crystal; case; method; remark; average tilt of the tails away from the perpendicular to the surface [degrees]
bare CoSi2(111), ending in a Si-Co-Si trilayer; ordered monolayer of the amine C4H11N (R-NH2 → RNH2*, R = butyl), areal density 3.28 nm⁻², 2-molecule supercell; rev-vdW-DF2; "this kind of calculation missed its lab check; such tilts were far too large; not every molecule is bonded to the surface"; 72